First-principles data

Hg at the Li position in F6LiSb (R-3) (substituted fraction x = 1/4) was studied in PET-OMat-S (machine-learned potential), where its substitution energy equals 5.12 eV.
Vanadium at the Ta position (site 3 of 3) in Ta3WO6 (tantalum tungsten oxide) (R3) (substituted fraction x = 1/12) was studied in DFT-PBEsol (remark: doubtful), where its substitution energy equals -0.66 eV.
Within DFT-r2SCAN, As at the N position (site 3 of 7) in Y2Sc3In2N7 (yttrium scandium indium nitride) (R3m) (substituted fraction x = 1/21) is found to have a substitution energy of 3.55 eV.
Sb at the Ag position in RhAgTe4 (rhodium silver telluride) (P2/m) (substituted fraction x = 1/4) was studied in DFT (LDA) (remark: doubtful: it includes the strain energy of another functional's geometry), where its substitution energy equals -0.42 eV.
O substituting for N in Ga3AlN3P (R3m) (1 in 12) was studied in PBEsol+D3(BJ) (remark: doubtful: it includes the strain energy of another functional's geometry), where its substitution energy equals -1.87 eV.
Ga substituting for Al in Ag4Cu3Al (P3m1) (1 in 4) was studied in MACE-MPA-0 (machine-learned potential), where its substitution energy equals 0.08 eV.
Mn at the Co position in Ti-Ta-Ru-Co compound TiTaRuCo (Pmmm) (substituted fraction x = 1/8) was studied in DFT-r2SCAN, where its substitution energy equals 0.22 eV.
Be at the Si position (site 1 of 2) in 4H-CSi (substituted fraction x = 1/36) was studied in DFT-HSE06 (remark: doubtful: it includes the strain energy of another functional's geometry), where its substitution energy equals 4.69 eV.